DFT results

SrAlB3O7 (Cmme), at 300 K / r²SCAN / lattice thermal conductivity 12 W/(m K) / isotopically pure lattice thermal conductivity 12 W/(m K) / lattice thermal conductivity in 100 nm grains 7.6 W/(m K) / lattice thermal diffusivity 4.7 mm²/s / isochoric heat capacity 2.62 MJ/(m³ K) / heat capacity weighted anharmonic linewidth percent of frequency 1.1
Ni2PdTiO6 (R3, no. 146), evaluated at temperature T = 300 K / r2SCAN+U / lattice thermal conductivity 15 W/(m K) / isotopically pure lattice thermal conductivity 15 W/(m K) / lattice thermal conductivity in 100 nm grains 8.1 W/(m K) / lattice thermal diffusivity 4.8 mm²/s / isochoric heat capacity 3.11 MJ/(m³ K) / heat capacity weighted anharmonic linewidth percent of frequency 1.5
MoO2 (R3m, no. 160), evaluated at temperature T = 300 K / r2SCAN+U+rVV10 / lattice thermal conductivity 130 W/(m K) / isotopically pure lattice thermal conductivity 160 W/(m K) / lattice thermal conductivity in 100 nm grains 49 W/(m K) / lattice thermal diffusivity 54 mm²/s / isochoric heat capacity 2.51 MJ/(m³ K) / heat capacity weighted anharmonic linewidth percent of frequency 0.39
Ba2HoTaO6 (I4/m, no. 87), evaluated at temperature T = 300 K / r²SCAN / lattice thermal conductivity (a) 2.3 W/(m K) / lattice thermal conductivity (b) 2.3 W/(m K) / lattice thermal conductivity (c) 2.4 W/(m K)
double perovskite Sr2CaTeO6, evaluated at temperature T = 600 K / r²SCAN / lattice thermal conductivity (a) 1.5 W/(m K) / lattice thermal conductivity (b) 1.4 W/(m K) / lattice thermal conductivity (c) 1.6 W/(m K)
Ca2HfS4 (Cmmm, no. 65), evaluated at temperature T = 300 K / r²SCAN / lattice thermal conductivity (a) 4.3 W/(m K) / lattice thermal conductivity (b) 4.0 W/(m K) / lattice thermal conductivity (c) 8.8 W/(m K)
MgV2O6 (C2/m, no. 12), evaluated at temperature T = 300 K / r²SCAN / lattice thermal conductivity 3.5 W/(m K) / isotopically pure lattice thermal conductivity 3.5 W/(m K) / lattice thermal conductivity in 100 nm grains 3.2 W/(m K) / lattice thermal diffusivity 1.5 mm²/s / isochoric heat capacity 2.30 MJ/(m³ K) / heat capacity weighted anharmonic linewidth percent of frequency 4.2
K4CoO4 (P42/nmc), at 300 K / r2SCAN+U / lattice thermal conductivity 1.5 W/(m K) / isotopically pure lattice thermal conductivity 1.5 W/(m K) / lattice thermal conductivity in 100 nm grains 1.3 W/(m K) / lattice thermal diffusivity 0.74 mm²/s / isochoric heat capacity 2.04 MJ/(m³ K) / heat capacity weighted anharmonic linewidth percent of frequency 5.7
Y2ZrS5 (Pnma, no. 62), evaluated at temperature T = 600 K / r²SCAN / lattice thermal conductivity (a) 1.5 W/(m K) / lattice thermal conductivity (b) 2.0 W/(m K) / lattice thermal conductivity (c) 1.9 W/(m K)
Al5As3Se3 (Pmm2), at 300 K / r²SCAN / lattice thermal conductivity (a) 24 W/(m K) / lattice thermal conductivity (b) 9.7 W/(m K) / lattice thermal conductivity (c) 14 W/(m K)
Sc3GaO6 (Cmc21, no. 36), evaluated at temperature T = 300 K / r²SCAN / lattice thermal conductivity 4.5 W/(m K) / isotopically pure lattice thermal conductivity 4.5 W/(m K) / lattice thermal conductivity in 100 nm grains 3.5 W/(m K) / lattice thermal diffusivity 1.6 mm²/s / isochoric heat capacity 2.82 MJ/(m³ K) / heat capacity weighted anharmonic linewidth percent of frequency 2.4
LiCrSnS4 (Imma, no. 74), evaluated at temperature T = 600 K / r²SCAN / lattice thermal conductivity 4.7 W/(m K) / isotopically pure lattice thermal conductivity 4.8 W/(m K) / lattice thermal conductivity in 100 nm grains 3.0 W/(m K) / lattice thermal diffusivity 2.3 mm²/s / isochoric heat capacity 2.03 MJ/(m³ K) / heat capacity weighted anharmonic linewidth percent of frequency 2.2